{"compound": "isolated system of one neutral nitrogen atom and one neutral sulfur atom", "system": "μ < 0 if S is δ−, lowest-energy electronic solution found", "method": "scalar-relativistic r2SCAN", "dipole at 0.8 Å internuclear separation [D]": 1.17, "dipole at 0.9 Å internuclear separation [D]": 1.31, "dipole at 1 Å internuclear separation [D]": 1.51, "dipole at 1.1 Å internuclear separation [D]": 1.70, "dipole at 1.2 Å internuclear separation [D]": 1.83, "dipole at 1.3 Å internuclear separation [D]": 1.88}
{"compound": "gaseous Rh(C5H6ClO2)3 (C5H6ClO2 has SMILES CC(=O)C(Cl)=C(C)[O-])", "system": "from the crystal with space group C2/c, 2 formula units per primitive cell, hypothetical packing copied from the Fe analogue", "method": "rev-vdW-DF2", "molecular dipole moment [D]": 0.00, "average Rh–O bond length [Å]": 1.994}
{"compound": "isolated system of one neutral cobalt atom and one neutral nickel atom", "system": "μ < 0 if Ni is δ−, lowest-energy electronic solution found", "method": "scalar-relativistic r2SCAN", "dipole at 0.25 Å internuclear separation [D]": -0.31, "dipole at 0.3 Å internuclear separation [D]": 0.71, "dipole at 0.35 Å internuclear separation [D]": -1.04, "dipole at 0.4 Å internuclear separation [D]": -0.24, "dipole at 0.45 Å internuclear separation [D]": -0.61, "dipole at 0.5 Å internuclear separation [D]": -0.09}
{"compound": "an isolated pair of neutral Sb and Xe atoms", "system": "lowest electronic state found, positive if the Xe end is positive", "method": "scalar-relativistic r2SCAN", "dipole at 0.8 Å internuclear separation [D]": -0.82, "dipole at 0.9 Å internuclear separation [D]": 0.69, "dipole at 1 Å internuclear separation [D]": 1.48, "dipole at 1.1 Å internuclear separation [D]": 2.29, "dipole at 1.2 Å internuclear separation [D]": 2.86, "dipole at 1.3 Å internuclear separation [D]": 3.22}